Ge2ZrTiO6 [#160], uniaxial strain ε = +2.4% along [0001]; SevenNet-0 (machine-learned potential); volume 14 Å³ per atom
TiNbMoSi6 [#3]; WC; volume 14 Å³ per atom